{"formula": "F⁻-mediated splitting of GeF₃-SnH₃ (GeSn model cluster) at its Ge–Sn bond under aqueous conditions", "case": "explicit solvation by 3 further H2O, 1 mol dm⁻³ etchant, by an associative mechanism", "xc": "PBE0-D3(BJ)/SMD//B3LYP-D4", "remark": "this method missed its lab check; no saddle was found, so a constrained structure stands in for it; in ωB97M-V/SMD it lies below a neighboring minimum, so is no barrier from that side", "Gibbs free energy of the first transition state (Ge-F bond formation) relative to the separated reactants at 25 °C [kJ/mol]": 34.7}
{"formula": "zircon-type HfSiO₄", "case": "silicon-on-hafnium antisite (SiHf), ground-state configuration in each charge state", "xc": "DD-r²SCAN", "remark": "not checked against measurements", "(−/0) thermodynamic transition level above the valence band edge [eV]": 6.06, "pressure dependence of the (0/-1) level above E_V, d(E_T − E_V)/dP [meV/GPa]": 74, "pressure derivative of the (0/-1) level depth below the conduction-band minimum [meV/GPa]": -50}